Computed values

BH2 adsorbate on Rh(111) predosed with 1.3 hfac per square nanometre (1.57 nm² cell, hfac: hexafluoroacetylacetonate) was studied in optB88-vdW//rev-vdW-DF2 (remark: the same calculation in rev-vdW-DF2 missed its lab check on clean surfaces), where its reaction energy of formation from gaseous BH3 and gaseous H2 equals -2.12 eV.
CC(O)CC(O)O on Ir(100) was studied in r²SCAN+rVV10//rev-vdW-DF2 (remark: the same calculation in rev-vdW-DF2 missed its lab check), where its formation energy w.r.t. CH4(g) + H2O(g) + H2(g) equals 6.24 eV.